Within r2SCAN, TlSbF$_6$ (thallium(I) hexafluoroantimonate) [R$\bar{3}$, no. 148] is found to have an electron effective mass for density of states calculations of 2.48 m_e, a minimum directional electron effective mass of 1.10 m_e, a maximum directional electron effective mass of 1.57 m_e, an interband spacing to the next-higher band at the electron band edge of 3.01 eV, a valence-band DOS effective mass of 14.14 m_e and a lowest hole effective mass in any crystal direction of 4.09 m_e.

Within r²SCAN+rVV10, SrTiTeO6 [P312] is found to have an electron effective mass for density of states calculations of 1.06 m_e, a minimum directional electron effective mass of 0.69 m_e, a maximum directional electron effective mass of 3.21 m_e, an interband spacing to the next-higher band at the electron band edge of 1.23 eV, a valence-band DOS effective mass of 13.62 m_e and a lowest hole effective mass in any crystal direction of 3.84 m_e.

Within r2SCAN, TlScF$_6$ [R$\bar{3}$, no. 148] is found to have an electron effective mass for density of states calculations of 0.94 m_e, a minimum directional electron effective mass of 0.92 m_e, a maximum directional electron effective mass of 1.01 m_e, an interband spacing to the next-higher band at the electron band edge of 3.28 eV, a valence-band DOS effective mass of 15.31 m_e and a lowest hole effective mass in any crystal direction of 7.94 m_e.

Within r²SCAN+D4, CdCl$_2$ (cadmium dichloride) [C2/m, no. 12] is found to have an electron effective mass for density of states calculations of 0.42 m_e, a smallest splitting between the lowest and next conduction bands near the conduction band minimum of 1.65 eV, a minimum directional electron effective mass of 0.37 m_e, a maximum directional electron effective mass of 0.53 m_e, an interband spacing to the next-higher band at the electron band edge of 1.83 eV and a valence-band DOS effective mass of 17.36 m_e.

Within r²SCAN+rVV10, NaSn$_2$O$_2$F$_5$ [C2/m, no. 12] is found to have an electron effective mass for density of states calculations of 0.57 m_e, a minimum directional electron effective mass of 0.44 m_e, a maximum directional electron effective mass of 0.90 m_e, an interband spacing to the next-higher band at the electron band edge of 3.08 eV, a valence-band DOS effective mass of 23.85 m_e and a lowest hole effective mass in any crystal direction of 3.83 m_e.

Within r²SCAN+rVV10, Hg$_2$CdF$_6$ [I4/mmm, no. 139] is found to have an electron effective mass for density of states calculations of 0.35 m_e, a minimum directional electron effective mass of 0.36 m_e, a maximum directional electron effective mass of 0.36 m_e, an interband spacing to the next-higher band at the electron band edge of 2.97 eV, a valence-band DOS effective mass of 18.28 m_e and a lowest hole effective mass in any crystal direction of 9.62 m_e.

Within r2SCAN, Ca2CdBr6 [R-3] is found to have an electron effective mass for density of states calculations of 0.58 m_e, a minimum directional electron effective mass of 0.57 m_e, a maximum directional electron effective mass of 0.77 m_e, an interband spacing to the next-higher band at the electron band edge of 2.16 eV, a valence-band DOS effective mass of 2.61 m_e and a lowest hole effective mass in any crystal direction of 0.75 m_e.

Within r²SCAN+rVV10, HgTh(AsO4)2 [I-4] is found to have an electron effective mass for density of states calculations of 0.36 m_e, a minimum directional electron effective mass of 0.37 m_e, a maximum directional electron effective mass of 0.37 m_e, an interband spacing to the next-higher band at the electron band edge of 2.92 eV, a valence-band DOS effective mass of 10.92 m_e and a lowest hole effective mass in any crystal direction of 4.21 m_e.

PbSiTeO$_6$ [P312, no. 149] was studied in r²SCAN+rVV10, where its electron effective mass for density of states calculations equals 0.52 m_e, its minimum directional electron effective mass equals 0.45 m_e, its maximum directional electron effective mass equals 0.76 m_e, its interband spacing to the next-higher band at the electron band edge equals 2.74 eV, its valence-band DOS effective mass equals 1.16 m_e and its lowest hole effective mass in any crystal direction equals 0.43 m_e.

CaSnO$_3$ (calcium metastannate) [R$\bar{3}$, no. 148] was studied in r²SCAN+rVV10, where its electron effective mass for density of states calculations equals 0.39 m_e, its minimum directional electron effective mass equals 0.37 m_e, its maximum directional electron effective mass equals 0.46 m_e, its interband spacing to the next-higher band at the electron band edge equals 3.45 eV, its valence-band DOS effective mass equals 15.86 m_e and its lowest hole effective mass in any crystal direction equals 3.28 m_e.

CdBeO$_2$ [Pna2$_1$, no. 33] was studied in r²SCAN+rVV10, where its electron effective mass for density of states calculations equals 0.34 m_e, its minimum directional electron effective mass equals 0.31 m_e, its maximum directional electron effective mass equals 0.38 m_e, its interband spacing to the next-higher band at the electron band edge equals 3.42 eV, its valence-band DOS effective mass equals 4.16 m_e and its lowest hole effective mass in any crystal direction equals 0.96 m_e.

Within r²SCAN+rVV10, Be$_3$Ga$_7$AlI$_{16}$ [P1, no. 1] is found to have an electron effective mass for density of states calculations of 0.65 m_e, a minimum directional electron effective mass of 0.41 m_e, a maximum directional electron effective mass of 1.17 m_e, an interband spacing to the next-higher band at the electron band edge of 0.09 eV, a valence-band DOS effective mass of 1.97 m_e and a lowest hole effective mass in any crystal direction of 1.03 m_e.

Bi(IO$_3$)$_2$Cl [P$\bar{3}$, no. 147] was studied in r2SCAN, where its electron effective mass for density of states calculations equals 1.52 m_e, its minimum directional electron effective mass equals 0.86 m_e, its maximum directional electron effective mass equals 0.91 m_e, its interband spacing to the next-higher band at the electron band edge equals 0.00 eV, its valence-band DOS effective mass equals 7.96 m_e and its lowest hole effective mass in any crystal direction equals 5.78 m_e.

vacancy-ordered double perovskite cesium hexabromotellurate(IV) was studied in r2SCAN, where its electron effective mass for density of states calculations equals 1.10 m_e, its minimum directional electron effective mass equals 0.44 m_e, its maximum directional electron effective mass equals 0.44 m_e, its interband spacing to the next-higher band at the electron band edge equals 1.22 eV, its valence-band DOS effective mass equals 7.05 m_e and its lowest hole effective mass in any crystal direction equals 1.81 m_e.

RbBiF$_6$ (rubidium hexafluorobismuthate) [R$\bar{3}$, no. 148] was studied in r²SCAN+rVV10, where its electron effective mass for density of states calculations equals 1.14 m_e, its minimum directional electron effective mass equals 1.19 m_e, its maximum directional electron effective mass equals 1.23 m_e, its interband spacing to the next-higher band at the electron band edge equals 5.00 eV, its valence-band DOS effective mass equals 32.64 m_e and its lowest hole effective mass in any crystal direction equals 9.12 m_e.

BiCl$_3$ (bismuth(III) chloride) [Cmcm, no. 63] was studied in r²SCAN+rVV10, where its electron effective mass for density of states calculations equals 0.67 m_e, its minimum directional electron effective mass equals 0.35 m_e, its maximum directional electron effective mass equals 1.76 m_e, its interband spacing to the next-higher band at the electron band edge equals 1.07 eV, its valence-band DOS effective mass equals 8.06 m_e and its lowest hole effective mass in any crystal direction equals 1.36 m_e.